Calculated properties

Within HISS, an As dangling bond (backed by one As, one Ga and one In) with added SH near the interface of Al2O3 on As-terminated In0.5Ga0.5As(001) (0.9 Å into the In0.5Ga0.5As from interface 1, the upper As-terminated (001) face of In0.5Ga0.5As against Al2O3) (remark: one site in one model; the site was built around H, so may be tight; a lower structure may be missing; the passivant doesn't stay bonded at the defect; the defect moves or rebonds away from this site; not checked against measurements) is found to have a SH-radical binding energy (bound if >0), q = -1 before and after binding of 1.56 eV.